First-principles data

## zinc-blende GaAs [F-43m, No. 216], Zn–Ga defect pair (Zn_Ga–Ga_As), in its lowest form at each charge
HSE06 results
remark: the spin is unsure; a charge isn't stable at this strain
ε(+1/0) − E_VBM at -2% (001) biaxial strain, lowest-energy orientation: -0.065 eV
ε(+1/0) − E_VBM at +2% (001) biaxial strain, lowest-energy orientation: -0.049 eV